Simulation summary

When Cs<sub>2</sub>TlNiF<sub>6</sub> (R-3m) is calculated with r2SCAN+U, the calculated least direct gap is 1.59 eV.
When CsNaLa<sub>2</sub>O<sub>4</sub> (P2/m) is calculated with r2SCAN+rVV10, the calculated least direct gap is 3.57 eV.
We ran HSE on NiZrS<sub>2</sub> (Pnma) and found that its calculated least direct gap is 0.64 eV.
We ran HSE on NaCuSe (P4/nmm) and found that its calculated least direct gap is 1.24 eV.
We ran HSE on NaBaAs (P63/mmc) and found that its calculated least direct gap is 1.38 eV, its density is 4.30 g/cm³ and its energy above competing phases is 53 meV/atom.
We ran HSE on Ca2BN2(N3) (R-3m) and found that its calculated least direct gap is 3.94 eV.
We ran HSE on Ag<sub>3</sub>SCl (R3) and found that its calculated least direct gap is 1.95 eV.
When KSi<sub>3</sub>AsS<sub>5</sub> (P1) is calculated with HSE, the calculated least direct gap is 2.62 eV.
We ran GGA-PBE on sodium selenate (Na<sub>2</sub>SeO<sub>4</sub>) (I-42d) and found that its calculated least direct gap is 3.55 eV.
We ran HSEsol on CdBrCl (P-3m1) and found that its calculated least direct gap is 4.23 eV, its density is 4.47 g/cm³ and its energy above competing phases is 6 meV/atom.
When Li<sub>2</sub>ZrBr<sub>4</sub>Cl<sub>2</sub> (C2/m) is calculated with HSE, the calculated least direct gap is 3.96 eV.
We ran r2SCAN+rVV10 on calcium chloride (CaCl<sub>2</sub>) (P-62m) and found that its calculated least direct gap is 5.09 eV. In the lab, CaCl2 (Pnnm) shows a band gap of 10.5 eV (single crystal, XPS and quantum yield).